Calculated properties

Al2TaNbO8 [Cm] was studied in r2SCAN+rVV10 (remark: doubtful: it includes the strain energy of another functional's geometry), where its energy of mixing from AlTaO4 and AlNbO4 in the Cmc21 structure equals 1.302 meV/atom.